When rhombohedral lanthanum aluminium oxide is calculated with GGA-PBE, the D_calc is 6.373 g/cc, the average nearest-neighbour interatomic distance is 2.036 Å, the a is 5.411 Å, the c lattice constant is 13.19 Å and the average distance between La and its 6 nearest neighbours is 2.599 Å. In experiments on it, the density is 6.51 g/cm³ (rhombohedral perovskite) and a = 3.79 Å (rhombohedrally distorted perovskite, pseudo-cubic cell).

When Zn6SeSTe4 in C222 is calculated with GGA-PBE, the D_calc is 5.232 g/cc, the average nearest-neighbour interatomic distance is 2.547 Å, the a is 5.999 Å, the unit-cell parameter b is 17.88 Å, the c lattice constant is 6.000 Å and the average distance between S and its 4 nearest neighbours is 2.429 Å.

We ran GGA-PBE on Al5ScN6 in P31m and found that its D_calc is 3.258 g/cc, its average nearest-neighbour interatomic distance is 1.913 Å, its a is 5.551 Å, its c lattice constant is 5.040 Å, its average distance between Al and its 4 nearest neighbours is 1.911 Å and its average distance between Sc and its 4 nearest neighbours is 2.104 Å.

We ran r2SCAN+D3(BJ) on Hf2SeS3 in P-3m1 and found that its D_calc is 6.363 g/cc, its average nearest-neighbour interatomic distance is 2.562 Å, its a is 7.316 Å, its c lattice constant is 5.991 Å and its average distance between Hf and its 6 nearest neighbours is 2.572 Å.

We ran GGA-PBE on YNiO3 in Pnma and found that its D_calc is 6.032 g/cc, its average nearest-neighbour interatomic distance is 2.014 Å, its a is 5.568 Å, its unit-cell parameter b is 7.440 Å, its c lattice constant is 5.199 Å and its average distance between Ni and its 6 nearest neighbours is 1.973 Å.

We ran GGA-PBEsol on PtAg3 in Pm-3m and found that its D_calc is 13.37 g/cc, its average nearest-neighbour interatomic distance is 2.835 Å, its a is 4.009 Å, its average distance between Pt and its 12 nearest neighbours is 2.835 Å and its average distance between Ag and its 12 nearest neighbours is 2.835 Å.

We ran GGA-PBE on Sn2Si2GeC3 in R3m and found that its D_calc is 5.240 g/cc, its average nearest-neighbour interatomic distance is 2.061 Å, its a is 3.230 Å, its c lattice constant is 42.32 Å, its average distance between Ge and its 4 nearest neighbours is 3.049 Å and its average distance between C and its 4 nearest neighbours is 2.028 Å.

We ran r²SCAN on ordered CaSi0.25Ge1.75 in R3m and found that its D_calc is 4.065 g/cc, its average nearest-neighbour interatomic distance is 2.702 Å, its a is 7.912 Å, its c lattice constant is 15.75 Å, its average distance between Si and its 3 nearest neighbours is 2.485 Å and its average distance between Ge and its 3 nearest neighbours is 2.532 Å.

We ran GGA-PBEsol on Rh3Pt in Pm-3m and found that its D_calc is 15.09 g/cc, its average nearest-neighbour interatomic distance is 2.696 Å, its a is 3.813 Å, its average distance between Pt and its 12 nearest neighbours is 2.696 Å and its average distance between Rh and its 12 nearest neighbours is 2.696 Å.

We ran GGA-PBEsol on PdTeSe in P3m1 and found that its D_calc is 8.094 g/cc, its average nearest-neighbour interatomic distance is 2.598 Å, its average distance between Te and its 3 nearest neighbours is 2.652 Å and its average distance between Se and its 3 nearest neighbours is 2.572 Å.

We ran GGA-PBE on BaSrHfTiO6 in Cm and found that its D_calc is 6.671 g/cc, its average nearest-neighbour interatomic distance is 2.177 Å, its a is 10.00 Å, its unit-cell parameter b is 5.776 Å, its c lattice constant is 5.776 Å and its lattice parameter β (conventional cell) is 125.3 degrees.

We ran GGA-PBE on AlIn5P6 in Pm and found that its D_calc is 4.286 g/cc, its average nearest-neighbour interatomic distance is 2.509 Å, its a is 7.199 Å, its unit-cell parameter b is 4.158 Å, its c lattice constant is 10.18 Å and its lattice parameter β (conventional cell) is 90.00 degrees.

When AlGaInP3 in Cm is calculated with GGA-PBE, the D_calc is 3.735 g/cc, the average nearest-neighbour interatomic distance is 2.410 Å, the average distance between Ga and its 4 nearest neighbours is 2.398 Å and the average distance between In and its 4 nearest neighbours is 2.561 Å.

We ran PBE+D3(BJ) on AlInSbBi in Pmm2 and found that its D_calc is 7.300 g/cc, its average nearest-neighbour interatomic distance is 2.934 Å, its average distance between In and its 12 nearest neighbours is 3.384 Å and its average distance between Al and its 12 nearest neighbours is 3.384 Å.

We ran GGA-PBE on ordered Mg0.75Zn0.25O in Pm-3m and found that its D_calc is 4.307 g/cc, its average nearest-neighbour interatomic distance is 2.136 Å, its a is 4.273 Å, its average distance between Mg and its 6 nearest neighbours is 2.136 Å and its average distance between Zn and its 6 nearest neighbours is 2.136 Å.

When BiSc3O4S2 in Amm2 is calculated with GGA-PBEsol, the D_calc is 5.324 g/cc, the average nearest-neighbour interatomic distance is 2.266 Å, the a is 5.112 Å, the unit-cell parameter b is 5.111 Å, the c lattice constant is 11.27 Å and the average distance between Bi and its 4 nearest neighbours is 2.276 Å.

We ran r²SCAN on chromic fluoride in R-3c and found that its D_calc is 3.935 g/cc, its average nearest-neighbour interatomic distance is 1.913 Å, its a is 4.895 Å, its c lattice constant is 13.30 Å and its average distance between Cr and its 6 nearest neighbours is 1.913 Å. As measured, it has a density of 3.8 g/cm³ (288 to 298 K) and a = 4.98, c = 13.22 Å (trigonal).

When Pb2SnCo3Th3 in Amm2 is calculated with r²SCAN, the D_calc is 11.96 g/cc, the average nearest-neighbour interatomic distance is 2.803 Å, the a is 4.046 Å, the unit-cell parameter b is 13.02 Å, the c lattice constant is 7.412 Å and the average distance between Sn and its 12 nearest neighbours is 3.080 Å.

We ran GGA-PBEsol on GaBiO3 in R32 and found that its D_calc is 8.432 g/cc, its average nearest-neighbour interatomic distance is 2.077 Å, its a is 5.564 Å, its c lattice constant is 14.40 Å and its average distance between Ga and its 6 nearest neighbours is 2.050 Å.

When Tl2Ga2TeSe3 in Fmm2 is calculated with GGA-PBEsol, the D_calc is 7.159 g/cc, the average nearest-neighbour interatomic distance is 2.667 Å, the a is 6.478 Å, the unit-cell parameter b is 11.54 Å, the c lattice constant is 11.33 Å and the average distance between Te and its 2 nearest neighbours is 2.636 Å.

When ordered GaSb0.5As0.25P0.25 in P-42m is calculated with GGA-PBE, the D_calc is 5.020 g/cc, the average nearest-neighbour interatomic distance is 2.512 Å, the a is 5.917 Å, the c lattice constant is 5.936 Å, the average distance between As and its 4 nearest neighbours is 2.529 Å and the average distance between Sb and its 4 nearest neighbours is 2.642 Å.

When Cs2Pb2IBr5 in I4/mmm is calculated with r²SCAN, the D_calc is 4.624 g/cc, the average nearest-neighbour interatomic distance is 3.236 Å, the a is 8.397 Å, the c lattice constant is 12.29 Å, the average distance between Br and its 2 nearest neighbours is 2.972 Å and the average distance between I and its 2 nearest neighbours is 3.164 Å.

When GeTiO3 in R-3 is calculated with GGA-PBEsol, the D_calc is 3.995 g/cc, the average nearest-neighbour interatomic distance is 1.916 Å, the a is 4.980 Å, the c lattice constant is 19.57 Å and the average distance between Ge and its 6 nearest neighbours is 2.690 Å.

When Co3Ti3SiGe2 in P-6 is calculated with GGA-PBEsol, the D_calc is 6.959 g/cc, the average nearest-neighbour interatomic distance is 2.400 Å, the a is 6.040 Å, the c lattice constant is 3.729 Å, the average distance between Ge and its 9 nearest neighbours is 2.494 Å and the average distance between Si and its 9 nearest neighbours is 2.472 Å.

We ran GGA-PBEsol on Ru3LaSiGe in P63/mmc and found that its D_calc is 8.956 g/cc, its average nearest-neighbour interatomic distance is 2.587 Å, its a is 5.606 Å, its c lattice constant is 7.396 Å, its average distance between Ge and its 6 nearest neighbours is 2.457 Å and its average distance between Si and its 6 nearest neighbours is 2.457 Å.

We ran GGA-PBE on Al2AgCuS4 in I-4 and found that its D_calc is 3.644 g/cc, its average nearest-neighbour interatomic distance is 2.319 Å, its a is 5.518 Å, its c lattice constant is 10.59 Å, its average distance between Cu and its 4 nearest neighbours is 2.352 Å and its average distance between Ag and its 4 nearest neighbours is 2.532 Å.

When ordered Hf0.5Zr0.5O2 in Pc is calculated with GGA-PBE, the D_calc is 7.794 g/cc, the a is 5.166 Å, the unit-cell parameter b is 5.217 Å, the c lattice constant is 5.352 Å, the lattice parameter β (conventional cell) is 99.66 degrees and the average distance between Hf and its 7 nearest neighbours is 2.156 Å.

When ordered CdHf0.5Zr0.5O3 in R3 is calculated with GGA-PBE, the D_calc is 7.194 g/cc, the average nearest-neighbour interatomic distance is 2.124 Å, the a is 5.640 Å, the c lattice constant is 14.84 Å, the average distance between Zr and its 6 nearest neighbours is 2.133 Å and the average distance between Hf and its 6 nearest neighbours is 2.107 Å.

When ordered PdTe1.75Se0.25 in R3 is calculated with GGA-PBEsol, the D_calc is 8.371 g/cc, the average nearest-neighbour interatomic distance is 2.676 Å, the a is 9.180 Å, the c lattice constant is 11.40 Å, the average distance between Se and its 4 nearest neighbours is 2.693 Å and the average distance between Te and its 4 nearest neighbours is 2.764 Å.

We ran GGA-PBE on Al3Cu in Pm-3m and found that its D_calc is 3.952 g/cc, its average nearest-neighbour interatomic distance is 2.779 Å, its a is 3.930 Å, its average distance between Cu and its 12 nearest neighbours is 2.779 Å and its average distance between Al and its 12 nearest neighbours is 2.779 Å.

We ran GGA-PBE on ordered Si0.75Ge0.25O2 in C2 and found that its D_calc is 2.566 g/cc, its average nearest-neighbour interatomic distance is 1.639 Å, its a is 7.206 Å, its unit-cell parameter b is 7.203 Å, its lattice parameter β (conventional cell) is 90.29 degrees and its average distance between Si and its 4 nearest neighbours is 1.628 Å.

We ran GGA-PBE on AlInO3 in Imma and found that its D_calc is 6.116 g/cc, its average nearest-neighbour interatomic distance is 1.959 Å, its a is 5.309 Å, its unit-cell parameter b is 7.600 Å, its c lattice constant is 5.109 Å and its average distance between In and its 5 nearest neighbours is 2.202 Å.